Simulation summary

According to DFT-HSE06, tetragonal Li3Nd2BiTe2O12 (#142) (remark: 4f levels left out) has a computed least direct gap of 4.54 eV.